Hf2SSeTe2 (P3m1, trigonal) by rev-vdW-DF2 → formation energy -0.98 eV per atom
Y3Co9Ni4B2 (P6/mmm) by PBE → formation energy -0.28 eV per atom
PbSnHfRuO6 (F-43m, cubic) by PBEsol → formation energy -1.80 eV per atom
ZnCd3S4 (Pm, monoclinic), P1 configuration, 42% heteroatomic pairs by AM05 → formation energy -0.63 eV per atom
Ga6SbPSe4 (C2/m, monoclinic) by PBE+D3(BJ) (remark: doubtful: it includes the strain energy of another functional's geometry) → formation energy -0.32 eV per atom
FeCoNi2B2 (Fmm2, orthorhombic) by MACE-MPA-0 (machine-learned potential) → formation energy -0.26 eV per atom
SnGe3Te4 (Cmmm, orthorhombic) by PBE → formation energy -0.12 eV per atom
Ir2RuCuAl8 (Cmmm) by SevenNet-0 (machine-learned potential) → formation energy -0.57 eV per atom